YIrInGa4 (P4/mmm)
functional: MS1
remark: doubtful: it includes the strain energy of another functional's geometry
E_form: -0.6 eV/atom

SbInF6 (R-3)
functional: DFT-PBEsol
E_form: -2.4 eV/atom

SnGe4Pb7 (P3m1)
functional: DFT-HSE06
E_form: 0.3 eV/atom

ScYPt2 (P4/mmm)
functional: PET-MAD-S 1.6 (machine-learned potential)
E_form: -1.3 eV/atom

Cu3AgCl4 (I-42m)
functional: DFT-PBEsol
E_form: -0.4 eV/atom

TlSiTe3 (C2/m)
functional: DFT (LDA)
remark: doubtful: it includes the strain energy of another functional's geometry
E_form: 0.0 eV/atom

Bi2Se2IBr (Pm)
functional: r2SCAN+D4
E_form: -0.7 eV/atom

Na3AuO (Pm-3m)
functional: DFT-r2SCAN
E_form: -1.0 eV/atom

TiSnSe4 (C2/m)
functional: OFR2
remark: doubtful: it includes the strain energy of another functional's geometry
E_form: -0.7 eV/atom

ZrPd6In (P4/mmm)
functional: DFT-HSE06
remark: doubtful: it includes the strain energy of another functional's geometry
E_form: -0.9 eV/atom

BeLiAgGeS4 (I-4)
functional: PET-MAD-S 1.6 (machine-learned potential)
E_form: -0.8 eV/atom

Zr2MgIn (Cmmm)
functional: MS0
E_form: -0.2 eV/atom

Pd2B (P63/mmc)
functional: PET-OMat-S (machine-learned potential)
E_form: -0.1 eV/atom

MgZnSeTe (Cc)
functional: DFT-PBEsol
E_form: -0.8 eV/atom

Au3NbSeTe3 (R3m)
functional: DFT-PBEsol
E_form: -0.2 eV/atom

Ba2MgTe2I2 (I4/mmm)
functional: PBEsol+D3(BJ)
remark: doubtful: it includes the strain energy of another functional's geometry
E_form: -1.6 eV/atom